According to r2SCAN meta-GGA, monoclinic TiNb4 (space group C2/m, monoclinic) (uniaxially strained by +1.6% along [100]) has a length of lattice vector a of 14.06 Å, a b lattice parameter of 4.587 Å, a c-axis length of 2.811 Å, a mass per unit volume of 7.780 g/cc, an average nearest-neighbor distance ⟨dNN⟩ of 2.808 Å and a shortest Ti nearest-neighbour distance of 2.811 Å.

At the r2SCAN meta-GGA level, In3BP4 (space group Imm2) (+1.2% biaxial strain in the (001) plane) shows a length of lattice vector a of 3.871 Å, a b lattice parameter of 12.10 Å, a c-axis length of 7.930 Å, a mass per unit volume of 4.287 g/cc, an average nearest-neighbor distance ⟨dNN⟩ of 2.302 Å and a shortest P nearest-neighbour distance of 1.786 Å.

At the r2SCAN+D3(BJ) level, 1T-TiTe2 (space group P-3m1) shows a length of lattice vector a of 3.779 Å, a c-axis length of 6.541 Å, a mass per unit volume of 6.220 g/cc, an average nearest-neighbor distance ⟨dNN⟩ of 2.762 Å and a min. NN distance for Ti of 2.762 Å. Measurements on it find a = 3.76, c = 6.52 Å (CdI2 type) and a density of 6.24 g/cm³.

At the r2SCAN meta-GGA level, tetragonal Al4C2SSe (space group I-4, tetragonal) shows a length of lattice vector a of 5.094 Å, a c-axis length of 9.738 Å, a mass per unit volume of 3.194 g/cc and an average nearest-neighbor distance ⟨dNN⟩ of 2.079 Å.